Hf3ZrIr12 (P4/mmm, No. 123)
functional: r²SCAN
real part ε_1 of the complex permittivity for 633 nm light: 3.1
imaginary part of the dielectric function at 633 nm: 22